{"compound": "MnBeSiO4", "space_group": "#7", "method": "r2SCAN+U", "energy by which FM order is favored over the best competing order [meV per magnetic atom]": -8}
{"compound": "ScMn2NaO6", "space_group": "#11", "method": "r2SCAN meta-GGA", "energy by which FM order is favored over the best competing order [meV per magnetic atom]": -5}